Computed values

According to r²SCAN, ordered Cd₀.₇₅Hg₀.₂₅Te (#160) (remark: without LO-TO splitting) has a highest optical phonon frequency at Γ of 154 1/cm.